Computed values

M-type lutetium tantalate in C2/c (-1.5% (010) biaxial strain, out-of-plane dimension fixed) was studied in AM05, where its theoretical band gap equals 3.86 eV.
Within GGA-PBEsol, Ca₅As₃H in P6₃/mcm is found to have a theoretical smallest direct gap of 0.453 eV.
Within rSCAN, ScRh₆C₂S₂ in Pm is found to have a density of states within about 0.4 eV of the Fermi level of 0.528 states/eV per atom.
cesium thallium trichloride in Fm3̄m (+2% [110] uniaxial strain, lateral dimensions fixed) was studied in rSCAN, where its theoretical smallest direct gap equals 1.876 eV.